formula; symmetry; method; density ρ [g cm⁻³]; E_coh [eV/atom]; electronic density of states at the Fermi level N(E_F) [per eV per atom]
NbRuP; Pnma; r2SCAN; 8.84; 6.30; 0.22